Computed values

the Ge5SSe2Te2 (0 1 0) surface (space group Cm, #8) (6.0 Å film) was studied in HSE06 (remark: doubtful: the cell's symmetry or starting geometry may have kept it from a lower structure), where its computed band gap equals 0.70 eV.

Cr3Te (space group Fm-3m, #225) was studied in LDA, where its volume equals 12.9 Å³ per atom.

Within PBE, the ScInS3 (10-10) surface (space group P63/mmc, #194) (3.6 Å film) is found to have an electron affinity of 5.50 eV.

Sr substituting for K in KBi2 (space group I41/amd) (under +3.6% of biaxial strain in the (001) plane, 1 in 8) was studied in PET-OMat-S (machine-learned potential), where its substitution energy equals -0.46 eV.

A nanosheet of SnZrSe4 (space group P2/m, #10) (2 layers) was studied in PBE+D3(BJ), where its cleavage energy equals 0.41 J/m².

A sheet of NiPS3 was studied in PBE (remark: not the ground state), where its electron affinity equals 5.24 eV.

Within PBE, GaSc6Te2 (space group P-62m, #189) is found to have a density of states within about 0.4 eV of the Fermi level of 1.099 states/eV per atom.

WMo3S4Se4 (space group R3m, #160) was studied in r2SCAN+D3(BJ), where its formation energy equals -0.87 eV per atom.